{"formula": "heavily Ti-doped Si₃Ge (P-4m2) with 2.08% substitution on the Si sublattice (7.5×10²⁰ cm⁻³)", "case": "ordered alloy, periodic array of neutral dopants, site beside 2 Si and 2 Ge, at the undoped r2SCAN lattice, no spin-orbit coupling", "xc": "r²SCAN", "remark": "not checked against measurements", "energy of the conduction valley at 0.33 of the way from Γ to Z relative to the band edge in the undoped host [eV]": 0.189}
{"formula": "heavily N-doped Si₃Ge (P-4m2) with 3.12% substitution on the Ge sublattice (3.8×10²⁰ cm⁻³)", "case": "ordered alloy, periodic neutral dopants, undoped r2SCAN lattice, site symmetry m, no SOC", "xc": "LAK on r²SCAN geometries", "remark": "not checked against measurements; another form is close in energy, and other methods may prefer it", "energy of the conduction valley at 0.33 of the way from Γ to Z relative to the band edge in the undoped host [eV]": 0.156}